First-principles data

Calculations on Mg on Hf's site next to Zr on Hf's site in monoclinic HfO2 (P21/c) (charge 0) with DFT-r2SCAN (remark: such values missed their lab check) yield an initial-state O 1s binding-energy shift from the perfect crystal (one atom 3.1 Å from the defect's centre, the lower in value of 2 sorts there) of -0.39 eV, an initial-state O 1s binding-energy shift from the perfect crystal (one atom 3.1 Å from the defect's centre, the higher in value of 2 sorts there) of 0.15 eV, an initial-state O 1s binding-energy shift from the perfect crystal (one atom 3.4 Å from the defect's centre) of -0.47 eV, an initial-state O 1s binding-energy shift from the perfect crystal (one atom 3.5 Å from the defect's centre) of -0.07 eV, an initial-state O 1s binding-energy shift from the perfect crystal (one atom 3.7 Å from the defect's centre) of 0.22 eV and an initial-state O 1s binding-energy shift from the perfect crystal (one atom 3.8 Å from the defect's centre, the lower in value of 2 sorts there) of -0.19 eV.